{"compound": "HBr/Al3Ta(110) (Al-terminated)", "method": "rev-vdW-DF2", "internal Br-H bond length of the adsorbate [Å]": 1.48}
{"compound": "HBr/Mo5Si3(110) (Si-terminated)", "method": "rev-vdW-DF2", "internal Br-H bond length of the adsorbate [Å]": 1.56}